First-principles data

[GGA-PBEsol] Ag2TaNbO6 (space group R-3), neutral Ta-on-Nb antisite, 40-atom cell, from the pure elements: E_form = -0.61 eV
[SCAN] TaNb2CN2 (space group P3m1, No. 156), V_Ta^0, 24-atom supercell, elemental reference states (remark: doubtful: it includes the strain energy of another functional's geometry): E_form = 4.06 eV
[LAK] ZrTiO4 (space group I-4m2, No. 119), V_Zr^0, 30-atom supercell, elemental reference states (remark: doubtful: it includes the strain energy of another functional's geometry): E_form = 17.47 eV
[PET-OMat-S+D3(BJ) (machine-learned potential)] SnSi4C5 (space group P3m1, No. 156), C_i^0, 30-atom supercell, elemental reference states: E_form = 4.61 eV
[PET-OMat-S (machine-learned potential)] MnP (space group Pnma, No. 62), V_Mn^0, supercell size: 32 atoms, chemical potential limit: P-rich: E_form = 0.68 eV
[r²SCAN] CdZnO2 (space group Pmm2, No. 25), O_i^0, +1% biaxial epitaxial strain on (100) (ordered-phase indexing), 32-atom simulation cell, elemental phases as reference (remark: doubtful: it includes the strain energy of another functional's geometry): E_form = 0.81 eV
[GGA-PBE] Pd6GeSi2 (space group P3), neutral Si-on-Pd antisite (11-fold site), 27-atom cell, from the pure elements: E_form = 1.94 eV
[GGA-PBE] CuSn3O4 (space group Pmm2), neutral Sn vacancy (site 2 of 2), 32-atom cell, from the pure elements (remark: doubtful: it includes the strain energy of another functional's geometry): E_form = 2.63 eV
[GGA-PBEsol] GaZnAlO4 (space group R3m, No. 160), Ga_Zn^0, 28-atom supercell, elemental reference states: E_form = 0.25 eV
[r²SCAN] rock salt LaSb (space group Fm-3m, No. 225), V_Sb^0, supercell size: 32 atoms, chemical potential limit: La-rich: E_form = 0.48 eV
[MACE-MPA-0+D3(BJ) (machine-learned potential)] WMoS2Se2 (space group P3m1, No. 156), V_S^0 (site 4 of 4), 36-atom supercell, elemental reference states: E_form = 3.67 eV
[GGA-PBE] rock salt PbS, V_Pb^0, supercell size: 32 atoms, chemical potential limit: S-rich (remark: doubtful): E_form = 1.07 eV
[GGA-PBEsol] In6P5Sb (space group P1, No. 1), V_In^0 (site 2 of 6), 36-atom supercell, elemental reference states: E_form = 2.24 eV
[LDA] Mg5ZnCdSe7 (space group Imm2), neutral Mg vacancy (site 3 of 5), 28-atom cell, from the pure elements: E_form = 4.15 eV
[PET-MAD-S 1.6+D3(BJ) (machine-learned potential)] Sb2Se3 (space group Pnma), neutral Se vacancy (3-fold site), 40-atom cell, Se-rich: E_form = 1.95 eV
[r²SCAN] NaLiGa8 (space group C2/m, No. 12), V_Ga^0 (site 4 of 4), 30-atom supercell, elemental reference states: E_form = 0.82 eV
[SevenNet-l3i5 (machine-learned potential)] β-MoB2 (space group R-3m, No. 166), H_i^0, supercell size: 24 atoms, chemical potential limit: Mo-rich: E_form = 1.39 eV
[GGA-PBE] GeSi4C4Sn (space group P3m1), neutral Ge-on-Si antisite (site 2 of 4), 30-atom cell, from the pure elements: E_form = 0.91 eV
[GGA-PBE] Ge2SiN4 (space group Cc, No. 9), H_i^0, 28-atom supercell, elemental reference states (remark: doubtful: it includes the strain energy of another functional's geometry): E_form = 2.16 eV
[GGA-PBEsol] ScAlN2 (space group Pmmm, No. 47), V_N^0 (next to 2 Al and 4 Sc), +1.6% biaxial strain in the (100) plane (cubic {110}), 64-atom supercell, referenced to the pure elements: E_form = 3.46 eV
[GGA-PBEsol] AgCrS2 (space group R3m, No. 160), V_Ag^0, 28-atom supercell, elemental reference states: E_form = 0.21 eV
[GGA-PBEsol] SbFeSe3 (space group R3, No. 146), Sb_i^0, 30-atom supercell, elemental reference states: E_form = 1.18 eV
[MACE-MPA-0 (machine-learned potential)] Mo4Se7S, V_Mo^0 (next to 6 Se) in a sheet, 36-atom supercell, elemental reference states: E_form = 3.79 eV
[r²SCAN] C14 CaMg2, Ca_Mg^0 (12-fold site), supercell size: 36 atoms, chemical potential limit: Mg-rich: E_form = 0.93 eV
[GGA-PBE] YSi2TaO8 (space group I-4m2, No. 119), V_O^0 (site 1 of 2), 36-atom supercell, elemental reference states: E_form = 5.53 eV
[r²SCAN+D3(BJ)] trigonal Se (space group P3_221, No. 154), V_Se^0, 27-atom supercell, elemental reference states: E_form = 1.43 eV
[GGA-PBE] diamond cubic Si (space group Fd-3m, No. 227), V_Si^0, 32-atom supercell, elemental reference states: E_form = 3.75 eV; vs experimental value: Si (Fd-3m): vacancy formation energy = 3.6 eV (error 0.2 eV)
[GGA-PBE] MgAl3 (space group Cmmm, No. 65), V_Mg^0, supercell size: 32 atoms, chemical potential limit: Al-rich (remark: doubtful: it includes the strain energy of another functional's geometry): E_form = 0.74 eV
[GGA-PBEsol] WSiC2 (space group P6_3mc, No. 186), V_W^0, 32-atom supercell, elemental reference states: E_form = 2.62 eV
[LDA] Ca2NI (space group R-3m, No. 166), V_N^0, 28-atom supercell, elemental reference states (remark: doubtful: it includes the strain energy of another functional's geometry): E_form = 3.84 eV
[PET-OMat-S (machine-learned potential)] Hf2Ti3CN4 (space group R3m), neutral Ti-on-Hf antisite (next to 3 C and 3 N), 40-atom cell, from the pure elements: E_form = 0.12 eV
[GGA-PBEsol] In6P3As2Sb (space group P-4m2, No. 115), V_In^0 (site 3 of 3), 24-atom supercell, elemental reference states: E_form = 3.65 eV